Formula, Symmetry, Method, Result
C₆H₁₅ClN₂O, P2₁, r2SCAN+rVV10, n-type DOS effective mass 7.7 m0; 300 K effective density of conduction-band states NC 5.4e+20 cm^-3; energy offset of the second conduction band from the first 0.19 eV; hole effective mass mp* 21 m0; hole DOS effective mass 12 m0; NV (300 K) 1e+21 cm^-3
TiTaMnFe, F4̄3m, r²SCAN, CIELAB lightness 81; a* -1; CIE 1976 b* coordinate -3; C*ab 3
C₁₄H₁₀N₆O₄Zn, Cc, r2SCAN+rVV10, n-type DOS effective mass 13 m0; 300 K effective density of conduction-band states NC 1.2e+21 cm^-3; energy offset of the second conduction band from the first 0.00 eV; hole effective mass mp* 44 m0; hole DOS effective mass 14 m0; NV (300 K) 1.4e+21 cm^-3
V₃Mo₃Sn₂, R32, r²SCAN, mean atomic volume 16 A^3/atom
Sr6PtAu2, P21/c, r²SCAN, N_4d(EF) of Sr in states/(eV·Sr atom) 0.56; N_5d(EF) of Pt in states/(eV·Pt atom) 0.058; N_5d(EF) of Au in states/(eV·Au atom) 0.027
Ti₂NbAuC, P4/mmm, r²SCAN, interband ε2 at 0.5 eV 24; interband ε2 at 0.75 eV 25; interband ε2 at 1 eV 25; interband ε2 at 1.25 eV 27; interband ε2 at 1.5 eV 22; interband ε2 at 2 eV 26
ZrAu₂Zn₂, Cmcm, r²SCAN, stiffness matrix element C11 184 GPa; stiffness matrix element C12 119 GPa; stiffness matrix element C13 83.2 GPa; stiffness matrix element C22 150 GPa; stiffness matrix element C23 136 GPa; stiffness matrix element C33 187 GPa
CaY₂AlN, P4/mmm, r²SCAN, shortest Ca–N bond length 2.40 Å; shortest Y–N bond length 2.40 Å; shortest Y–Al bond length 3.39 Å